DFT results

[PBEsol+D3(BJ)] BaLaSiGe [Cmc21] (remark: doubtful: it includes the strain energy of another functional's geometry): energy of mixing from BaLaSi2 and BaLaGe2 in the Cmcm structure = 8.889 meV/atom